DFT results

Formula  Space group  Method  Result
InZrBr5  C2/c  r²SCAN+rVV10  dNN(Zr–Br) 2.56 Å; dNN(In–Br) 3.19 Å
SrCoAs2  P4/nmm  r2SCAN  dNN(Co–As) 2.33 Å; minimum As–As interatomic distance 2.80 Å; dNN(Sr–As) 3.19 Å
Nb3AsP6O24  R3  r2SCAN  dNN(P–O) 1.48 Å; dNN(Nb–O) 1.93 Å; dNN(As–O) 2.02 Å
ZnMnSi4O10  P4/ncc  r²SCAN+U  dNN(Si–O) 1.60 Å; dNN(Zn–O) 2.05 Å; dNN(Mn–O) 2.13 Å